First-principles data

1. RuOF (P4_12_12, no. 92): hybrid DFT (HSE06) calculated band gap 0.00 eV
2. YPt2Zn3 (Immm, no. 71): DFT (r2SCAN) calculated band gap 0.00 eV
3. Li2PbRuCl8 (P-1): hybrid DFT (HSE06) calculated band gap 1.44 eV
4. FrCu(SO4)2 (P-1, no. 2): hybrid DFT (HSE06) calculated band gap 2.21 eV
5. Ta3WSe2S6 (Imm2, no. 44): hybrid DFT (HSE06) calculated band gap 0.00 eV
6. SrAg2SnS4 (I222, no. 23): hybrid DFT (HSE06) calculated band gap 1.11 eV
7. Yb5Sn3 (I4/mcm, no. 140): DFT (r2SCAN) calculated band gap 0.00 eV
8. Sm4Pd4Si3 (C2/c, no. 15): hybrid DFT (HSE06) (remark: 4f levels left out) calculated band gap 0.00 eV